First-principles data

With r2SCAN molecular dynamics, we obtain for one impact of a neutral 50 eV Ar atom on freestanding graphene (75° off normal, 0 K slab, initial line of flight 1.77 and 1.39 Å from two C atoms of the top layer, depth z positive into the slab from the outermost host atom) (remark: one trajectory, not a mean) a projectile KE after 0.8 fs of 50.03 eV, a projectile KE after 5 fs of 50.03 eV, a projectile KE after 9.2 fs of 50.01 eV, a projectile KE after 13.4 fs of 49.96 eV, a projectile KE after 17.6 fs of 49.88 eV and a projectile KE after 21.8 fs of 49.70 eV. Calculations on one impact of a neutral 50 eV Ar atom on pristine Mo(110) (55° off normal, 0 K slab, initial line of flight 1.28 and 1.59 Å from two Mo atoms of the top layer, depth z positive into the slab from the outermost host atom) with r2SCAN molecular dynamics (remark: one trajectory, not a mean) yield a projectile KE after 0.8 fs of 50.00 eV, a projectile KE after 5 fs of 50.01 eV, a projectile KE after 9.2 fs of 49.99 eV, a projectile KE after 13.4 fs of 49.88 eV, a projectile KE after 17.6 fs of 49.59 eV and a projectile KE after 21.8 fs of 49.11 eV. With r2SCAN molecular dynamics, we obtain for one impact of a neutral 50 eV Ar atom on F-bearing amorphous SiO2, rearranged (normal impact, in-plane distance from the aim point 0.56 Å for F (depth 1.4 Å) and 0.92 Å for Si (depth 2.3 Å), sample at 0 K, depths referenced to the topmost host atom, negative outward) (remark: one trajectory, not a mean; a learned potential made the glass) a projectile KE after 0.8 fs of 50.02 eV, a projectile KE after 5 fs of 49.87 eV, a projectile KE after 9.2 fs of 47.91 eV, a projectile KE after 13.7 fs of 35.50 eV, a projectile KE after 15.7 fs of 26.55 eV and a projectile KE after 19.9 fs of 15.06 eV. Calculations on one impact of a neutral 50 eV Ar atom on bare W(110) (incident at 75° from the normal, on a line that passes 1.83 Å from W at the top and 1.43 Å from W at the top, slab at 0 K, depths below the host's highest atom, negative above it) with r2SCAN molecular dynamics (remark: one trajectory, not a mean) yield a projectile KE after 153.4 fs of 49.08 eV. Calculations on one impact of a neutral 25 eV Xe atom on pristine Cu(111) (normal incidence, impact parameters 0.71 and 1.90 Å to two top-layer Cu atoms, slab at 0 K, depth measured from the topmost host atom, positive inward) with r2SCAN molecular dynamics (remark: one trajectory, not a mean) yield a projectile KE after 60 fs of 5.81 eV, a projectile KE after 100.9 fs of 0.28 eV, a projectile KE after 230.2 fs of 1.07 eV, a projectile KE after 334.4 fs of 3.39 eV, a projectile KE after 391.3 fs of 3.50 eV and a projectile KE after 478.9 fs of 3.28 eV. With r2SCAN molecular dynamics, we obtain for one impact of a neutral 25 eV Ar atom on initially bare TiN(100), after adding 8.4 O per nm² (normally incident, aimed 1.91 Å from O at height 0.2 Å and 0.89 Å from N at depth 2.0 Å, substrate temperature 0 K, depths relative to the highest substrate atom, negative above it) (remark: one trajectory, not a mean) a projectile KE after 39.2 fs of 6.17 eV, a projectile KE after 129 fs of 0.79 eV, a projectile KE after 208.9 fs of 1.31 eV, a projectile KE after 258.9 fs of 1.32 eV and a projectile KE after 334.5 fs of 1.34 eV. With r2SCAN molecular dynamics, we obtain for one impact of a neutral 25 eV Ar atom on isolated h-BN monolayer (incident along the surface normal, aim point 0.1 Å from the topmost B, trajectory 0.10 Å from a top B and 1.38 Å from a top N, T = 0 K, depth measured down from the topmost host atom (negative above)) (remark: one trajectory, not a mean) a projectile KE after 1.2 fs of 25.03 eV, a projectile KE after 7.1 fs of 24.88 eV, a projectile KE after 13 fs of 23.56 eV, a projectile KE after 19.1 fs of 17.65 eV, a projectile KE after 24.4 fs of 6.84 eV and a projectile KE after 32.8 fs of 0.33 eV. With r2SCAN molecular dynamics, we obtain for one impact of a neutral 25 eV F atom on adsorbate-free monoclinic HfO2(-111) (normal impact, in-plane distance from the aim point 0.80 Å for O (depth 1.2 Å) and 1.59 Å for Hf (depth 1.2 Å), sample at 0 K, depths referenced to the topmost host atom, negative outward) (remark: one trajectory, not a mean) a projectile KE after 0.6 fs of 25.24 eV, a projectile KE after 4.5 fs of 25.42 eV, a projectile KE after 8.4 fs of 25.64 eV, a projectile KE after 12.3 fs of 25.72 eV, a projectile KE after 16.3 fs of 21.85 eV and a projectile KE after 21.2 fs of 9.74 eV.